DFT results

## Lu2MnSe4 [I41/amd]
GGA-PBEsol results
largest spin moment on one atom: 4.253 μB

## TlNiGaF₆ [P312]
r2SCAN+rVV10 results
largest spin moment on one atom: 1.754 μB

## LaBiAl₂O₆ [Imm2], Si_Bi, 1-in-4 replacement
BEEF-vdW results
remark: doubtful: the result may have an error that comes from the set-up or the analysis
largest spin moment on one atom: 0.281 μB

## CuZnF5 [C2/c]
r²SCAN results
remark: not the ground state
largest spin moment on one atom: 1.232 μB

## GdP₅ [P2₁/m], (001)-oriented surface, thickness t = 15.5 Å
HSE06 results
largest spin moment on one atom: 7.074 μB

## FeSO4 [Pmn21], (100) surface, 8.9 Å film
HISS results
remark: not the ground state; doubtful: the result may have an error that comes from the set-up or the analysis
largest spin moment on one atom: 3.604 μB

## RaCuB₂O₅ [C2]
r²SCAN results
largest spin moment on one atom: 0.678 μB

## Cs2HfF4Cl2 [C2/m], neutral F vacancy, 36-atom cell
r²SCAN results
remark: doubtful: differences from other cells or methods may come from unequal k-meshes, smearings or other settings
largest spin moment on one atom: 0.209 μB